{"compound": "Ag₂PtPd₃S₆", "space_group": "P3̄m1", "system": "at a pressure of 8 GPa", "method": "PET-OMat-S (machine-learned potential)", "volume per atom [Å^3/atom]": 17.0}